{"formula": "N_O-F complex near the a-SiO2/a-InGaZnO4 interface", "case": "3.0 Å into the amorphous InGaZnO4 from interface 1", "xc": "TASK", "remark": "one site in one model; a metastable level in HSE06; its depth differs with its charge; the same calculation in HSE06 missed its lab check", "transition level above valence band of amorphous InGaZnO4 (-1/-2) [eV]": 1.02}
{"formula": "clean β-Si3N4(0001) surface", "case": "O atom (bonded to C; O-C 1.16 Å) of intact adsorbed dicobalt hexacarbonyl tert-butylacetylene, coverage 0.67 per nm²", "xc": "PBEsol ΔSCF on r²SCAN+rVV10 geometries", "remark": "not checked against measurements; the surface is metastable, as it has a lower form; partly dissociated, with a bond stretched by over 18%; at best metastable, as a reacted form is lower; a bond of the surface opens", "core-level O 1s binding-energy shift (relative to O bonded to C in gaseous CCTBA) [eV]": -1.86}
{"formula": "a-In-Ga-O (cation ratio In:Ga = 1:1)", "case": "O atom (bonded to 2 In and 1 Ga; 3.45 Å from the defect) at an O vacancy (charge +2; the missing O was bonded to 3 Ga; nearest metals Ga at 2.2 Å, Ga at 2.2 Å, Ga at 2.8 Å, Ga at 2.9 Å and Ga at 3.5 Å)", "xc": "HSE06 on r²SCAN geometries", "remark": "such values missed their lab check; a learned potential made the glass", "quadrupole coupling C_Q of ¹⁷O [MHz]": 6.42}
{"formula": "symmetric [1-10] tilt grain boundary on the (112) plane of C11b MoSi2 containing Ta in place of Si", "case": "1.22 solute atoms per nm²", "xc": "PBEsol + Landauer transport", "remark": "the same calculation in r2SCAN missed its lab check on pure metals' clean boundaries; the functionals differ widely on the added resistance; may not be converged; sensitive to the cell, as the crystal has few channels", "specific resistance added to the clean boundary's [fΩ m²]": -2.2, "specific resistance [fΩ m²]": 11.5, "mean electron reflection probability [%]": 62.4, "Landauer conductance per area [×10¹⁵ S/m²]": 0.05433}
{"formula": "interstitial C near the interface of SiO2 on the polar faces of 4H-SiC", "case": "2.1 Å into the amorphous SiO2 from interface 1, the Si face, (0001), of 4H-SiC against SiO2, bonded to 1 O at charge +2, bonded to 1 H + 1 O + 1 Si at charge -1", "xc": "HSE06", "remark": "one site in one model; shallow levels aren't counted; its rebonding leaves an atom further out short of a bond; the defect moves or rebonds away from this site; its depth differs with its charge", "stable charge with the Fermi level at the CBM of 4H-SiC [e]": 0.00}
{"formula": "Sn-substituted AlN (P63mc, Al-site dopant fraction 2.78%, dopant concentration 1.3×10²¹ cm⁻³)", "case": "periodic array of neutral dopants, at the undoped r2SCAN lattice, no spin-orbit coupling", "xc": "HSE06 on r²SCAN geometries", "remark": "not checked against measurements", "calculated band gap of the undoped host [eV]": 5.582, "calculated gap between the doped cell's filled and empty bands (at the sampled k-points) [eV]": 0.962}
{"formula": "polar orthorhombic (Pca21) ZrO2 with Mg on 6.25% of the cation sites and W on 6.25% of the cation sites", "case": "stress-free, one quasi-random Zr28Mg2W2O64 cell, uniform polarization reversal with the polar and spacer layers swapping roles", "xc": "PBEsol", "remark": "the same calculation in r2SCAN+rVV10 missed its lab check; another path to the same state is lower; real films switch at far lower fields", "intrinsic coercive field from the path's steepest slope (forward) [MV/cm]": 11.4, "intrinsic coercive field from the path's steepest slope (backward) [MV/cm]": 9.3}
{"formula": "CF2C(O)O on the (111) surface of iridium precovered with 7.8 fluorine atoms per nm²", "case": "1.03 nm² cell", "xc": "rev-vdW-DF2", "remark": "this method missed its lab check on clean surfaces", "formation energy (against H2O(g), CH4(g), HF(g) and H2(g)) [eV]": 4.14, "change in adsorption energy from the clean surface (positive if weaker) [eV]": 0.15}
{"formula": "(100) facet of LiF", "case": "ligand transfer F* + Hacac → acac* + HF, which hands acac to a top Li atom (originally bonded to 5 F), 1.18 nm² cell", "xc": "ωB97M-V//r²SCAN+rVV10", "remark": "r2SCAN+rVV10 missed its lab check on barriers; a higher saddle may lie on the way; a lower path may exist; includes a rearrangement after desorption; the barrier may be largely the molecule's release from another site; the saddle may be that of another motion", "overall barrier (largest rise from any state to a later one, desorption included) [eV]": 2.13}
{"formula": "Si(100)-(2×1), with one H on each dimer atom", "case": "band of the N-C stretch of CH2 bonded to C and N (mixed with the rock of CH3 bonded to C; the higher in wavenumber of 2 such; one mode per cell) at the reacting site after the step Si-H* + Hf(NEt2)4 → Si-Hf(NEt2)3* + HNEt2, 1.2 nm² cell", "xc": "r²SCAN+rVV10", "remark": "not checked against measurements; the product may have lower forms", "infrared intensity (per cell, field normal to the surface) [km/mol]": 0.2}
{"formula": "amorphous Ga2O3", "case": "Ga atom (with a share of the trapped electrons; neighbours O at 1.93, 1.99, 2.00 and 2.01 Å; nearest metal Ga at 2.54 Å; 2.54 Å from the defect) at interstitial H (charge -1; as a hydroxyl; nearest metals Ga at 2.4 Å, Ga at 2.5 Å, Ga at 2.7 Å, Ga at 2.7 Å and Ga at 2.8 Å)", "xc": "LAK ΔSCF on r²SCAN geometries", "remark": "not checked against measurements; a learned potential made the glass; metals trap two of the electrons; without the cell's charged background, about 0.2 eV higher per unit of positive charge", "core-level Ga 2p binding-energy shift (relative to its element's mean in the defect-free film) [eV]": -0.50}
{"formula": "amorphous Ga-Zn oxide (Ga:Zn = 1:1)", "case": "hydroxyl's O at interstitial H (charge -1; with two electrons trapped on metals)", "xc": "LAK ΔSCF on r²SCAN geometries", "remark": "a learned potential made the glass; without the cell's charged background, about 0.2 eV higher per unit of positive charge; some sites may ionize in a larger cell; most sites include a lasting rearrangement of the glass", "core-level O 1s binding-energy shift (relative to its element's mean in the defect-free film, mean over the 6 sites where it's bonded to 3 Zn) [eV]": 0.71}
{"formula": "O_i in a-In-Ga-Zn-O (In:Ga:Zn = 3:2:1)", "case": "mean over sites", "xc": "DD-PBE0 + transition-state theory with r²SCAN prefactors", "remark": "a learned potential made the glass; not checked against measurements; it may sooner change its charge at some sites; a lower hop is often missed", "log10 of the lowest-barrier hop's rate per second (charge -2, the spare oxide ion moves on, at 100 °C)": 2.1, "log10 of the lowest-barrier hop's rate per second (charge -2, the spare oxide ion moves on, at 250 °C)": 5.1, "log10 of the lowest-barrier hop's rate per second (charge -2, the spare oxide ion moves on, at 400 °C)": 6.8}
{"formula": "gas-phase dissociation GeMe3(OMe) → GeMe2(OMe) + CH3", "xc": "CCSD(T)//ωB97X-D3(BJ)", "remark": "not checked against measurements", "bond dissociation energy at 0 K [eV]": 3.46}
{"formula": "alpha-quartz SiO2", "sg": "P3221", "case": "Al on Si's site next to Hf on Si's site, charge 0, spin 1/2, about C1 symmetry, nucleus: Al with 4 O at 1.68 to 1.79 Å, part of the defect, 1.79 Å from the atom with the most spin", "xc": "r²SCAN on HSE06 geometries", "remark": "HSE06, which gave the structure, may spread the hole too far", "quadrupole coupling eQVzz/h of ²⁷Al [MHz]": 13.7, "net spin on the atom (in its Voronoi cell) [electrons]": -0.012}
{"formula": "wurtzite gallium(III) nitride", "case": "Sc_Ga–Mn_Ga pair, charge -1, spin 5/2, about Cs symmetry, nucleus: Mn with 4 N at 2.06 to 2.08 Å, part of the defect and with the most spin", "xc": "r²SCAN on HSE06 geometries", "remark": "transition-metal guests' couplings missed their lab check; the orbital term is left out, and may be large", "isotropic ⁵⁵Mn hyperfine coupling a [MHz]": -73.8, "axial ⁵⁵Mn hyperfine coupling b (A∥ = a + 2b) [MHz]": -0.51}
{"formula": "a single Cu adatom at a close-packed step of V(110)", "xc": "transition-state theory on PBEsol", "remark": "the same calculation in r2SCAN+rVV10 missed its lab check on barriers", "rate per path of hopping on the terrace (25 °C) [s⁻¹]": 2.4e+08, "rate per path of hopping on the terrace (100 °C) [s⁻¹]": 1.4e+09, "rate per path of hopping on the terrace (250 °C) [s⁻¹]": 1.1e+10, "rate per path of hopping on the terrace (400 °C) [s⁻¹]": 3.2e+10}
{"formula": "hydroxylated rutile SnO2 (110) surface with terminal and bridging OH densities of 4.7 and 4.7 nm⁻² respectively", "case": "reaction OH* + phenol → OPh* + H2O (surface group's replacement), 1.29 nm² cell", "xc": "r²SCAN+rVV10", "remark": "not checked against measurements; sensitive to the slab's thickness", "adsorption energy before reaction (negative if bound) [eV]": -0.88, "reaction energy (from the separated reactants to the separated products) [eV]": 0.05, "reaction energy (from the separated reactants to the separated products, at the best site found) [eV]": -0.04, "reaction energy (from the separated reactants to the adsorbed products, before desorption) [eV]": -0.70, "desorption energy of the gaseous product [eV]": 0.74}
{"formula": "gas-phase proton-transfer reaction SiCl(CH3)(OCH3)2 + CH3OH → SiCl(OCH3)3 + CH4", "xc": "ωB97X-D3(BJ)", "Si-C distance (reacting bond in the first reactant) [Å]": 1.84, "Si-C Mayer bond order (reacting bond in the first reactant)": 1.18, "Hirshfeld charge on the Si in the first reactant [e]": 0.47, "H-O distance (reacting bond in the second reactant) [Å]": 0.96, "H-O Mayer bond order (reacting bond in the second reactant)": 0.98}
{"formula": "chlorine diffusion along the CSL heterointerface of Cu(111) and O-terminated low-quartz SiO2(0001)", "case": "matched at 4:1 surface cells, rotated by 0°, SiO2 strained by 2.8% and 2.8%", "xc": "PBEsol", "remark": "the same calculation in r2SCAN missed its lab check; an idealized interface", "energy of the substitutional Cl above the most stable state of Cl there [eV]": 0.10, "energy of the pair of substitutional Cl and a vacancy on Cu sites above the most stable state of Cl there [eV]": 0.00, "energy of the Cl interstitial or interstitialcy above the most stable state of Cl there [eV]": 0.23}
{"formula": "diamond-cubic Ge", "sg": "Fd-3m", "case": "vacancy of Ge next to a vacancy of Ge, net spin 1 μB at charge -1 and 2 μB at charge -2", "xc": "HSE06", "remark": "the spin is unsure; a lower electronic state was found; less sure for a partly filled level; depends on the cell's size", "transition level above valence band (-1/-2) [eV]": 0.32, "transition level below conduction band (-1/-2) [eV]": 0.48}
{"formula": "the reaction Si2H6* → SiH3SiH2* + H* on Si-terminated CoSi2(111) precovered with 1.8 PF3 per nm²", "case": "1.12 nm² cell", "xc": "RPBE//rev-vdW-DF2", "remark": "not checked against measurements; an adsorbed state may be short-lived", "reaction energy (each species adsorbed separately) [eV]": -0.66}
{"formula": "wurtzite AlN", "sg": "P63mc", "case": "Si on Al's site next to Zr on Al's site, charge +1, C1 symmetry", "xc": "r2SCAN", "mean distance from Si to 4 N neighbours (for the defect's Si) [Å]": 1.767, "net spin moment [μB]": 1}
{"formula": "a-In–Ga–Zn–O with cation ratio In:Ga:Zn = 2:3:1", "case": "O atom (bonded to 1 In and 2 Ga; 2.71 Å from the defect) at interstitial H (charge +1; as a hydroxyl; nearest metals Ga at 2.5 Å, In at 2.6 Å, Ga at 2.7 Å, In at 2.9 Å and Ga at 2.9 Å)", "xc": "r2SCAN", "remark": "such values missed their lab check; a learned potential made the glass", "quadrupole coupling C_Q of ¹⁷O [MHz]": 5.26, "field-gradient asymmetry η": 0.54}
{"formula": "tantalum heminitride", "sg": "P-31m, #162", "case": "migration of the S interstitial, at rest S takes a site of N and pushes that atom out", "xc": "r2SCAN", "remark": "not checked against measurements; the lowest interstitial has a host atom off its site, which may take a high barrier to reach; in the undisturbed crystal it would dissolve less, bind to vacancies more strongly and perhaps move faster; reaching this path from the most stable site may cost more", "migration barrier for diffusion in three dimensions (without zero-point energy) [eV]": 3.11, "migration barrier for diffusion in three dimensions (with zero-point energy) [eV]": 3.09}
{"formula": "a-In-Zn-O (cation ratio In:Zn = 2:1)", "case": "O atom (bonded to 3 In and 1 Zn; 3.94 Å from the defect) at an O vacancy (charge 0; the missing O was bonded to 3 In; nearest metals In at 1.6 Å, In at 2.0 Å, In at 2.4 Å, Zn at 3.1 Å and In at 3.5 Å)", "xc": "r2SCAN", "remark": "not checked against measurements; a learned potential made the glass; with the core hole its sign may differ", "initial-state O 1s binding-energy shift (relative to its element's mean in the defect-free film) [eV]": 0.25, "initial-state O 1s binding-energy shift (relative to the same atom without the defect) [eV]": 0.07}
{"formula": "a-Ga-Zn-O (cation ratio Ga:Zn = 5:1)", "case": "O atom (bonded to 2 Ga and 1 Zn; 2.16 Å from the defect) at interstitial H (charge +1; as a hydroxyl; nearest metals Ga at 2.4 Å, Ga at 2.5 Å, Ga at 2.9 Å, Ga at 3.1 Å and Zn at 3.3 Å)", "xc": "HSE06 on r²SCAN geometries", "remark": "such values missed their lab check; a learned potential made the glass", "quadrupole coupling C_Q of ¹⁷O [MHz]": -4.89}
{"formula": "non-crystalline SiC hydrogenated to 42 at.% H (cell formula Si40C44H60)", "case": "reaction Si-CH3 + CH3OH → Si-OCH3 + CH4 of one molecule with one Si-CH3 bond, at one 1.89 Å bond picked as typical, with the attacked Si bonded to 4 C, and the leaving C to 3 H and 1 Si at angles of 111°, 111° and 112° to the bond", "xc": "PBE0-D3(BJ) on r²SCAN+rVV10 geometries", "remark": "not checked against measurements; the glass is a bond-switching model", "energy of the molecule beside the bond before it reacts (relative to the free gas and the empty glass) [eV]": 0.44}
{"formula": "a shorted capacitor of wurtzite AlN (0001) between Ru(0001) electrodes", "case": "8 cation planes thick, hcp Ru strained to fit the film, abrupt single-domain model, with 1/3 N removed for each outermost cation at its top interface, polarized away from the top interface, planes counted from the interface that the polarization points away from", "xc": "r²SCAN+rVV10", "remark": "not checked against measurements", "out-of-plane polar cation-anion offset in cation plane 2 [Å]": 0.59, "out-of-plane polar cation-anion offset in cation plane 3 [Å]": 0.60, "out-of-plane polar cation-anion offset in cation plane 4 [Å]": 0.60, "out-of-plane polar cation-anion offset in cation plane 5 [Å]": 0.60, "out-of-plane polar cation-anion offset in cation plane 6 [Å]": 0.60, "out-of-plane polar cation-anion offset in cation plane 7 [Å]": 0.60}
{"formula": "bixbyite In2O3", "sg": "Ia-3", "case": "Ga on In's site next to N on O's site, charge +2, C1 symmetry, local vibrational mode: the 2nd highest of 2, mainly a stretch of Ga-N", "xc": "HSE06 at r²SCAN's lattice", "remark": "its lab check passed, but had no case like this; may lie within the host's longitudinal optical band", "harmonic wavenumber [cm-1]": 637}
{"formula": "the aqueous conversion of [Pb(C3H4N2)2(H2O)2]²⁺ (distorted seesaw, singlet, ligand bound by 2 ring N, protonated at ring N ×2) to [Pb(C3H4N2)2(H2O)3]²⁺ (square pyramidal, singlet, ligand bound by 2 ring N, protonated at ring N ×2)", "case": "balanced by liquid water; ligand, in any protonation state: imidazole", "xc": "PBE0-D3(BJ)/SMD//B3LYP-D4 with no outer waters", "remark": "not checked against measurements", "standard Gibbs energy change at 25 °C [kJ/mol]": 5.5}
{"formula": "freestanding (-111)-oriented monoclinic Hf0.5Zr0.5O2 (P21/c) thin film with a thickness of 6 cation layers", "case": "Hf and Zr in alternate planes, bare, doped with 1 Y for Hf and 1 interstitial H per 44 Å² cell, dopants in the middle layers", "xc": "one-shot HSE06 on r²SCAN+rVV10 orbitals and geometries", "remark": "not checked against measurements", "solution energy (taking up bixbyite Y2O3 and H2O and giving off monoclinic HfO2) [eV per Y]": 0.237}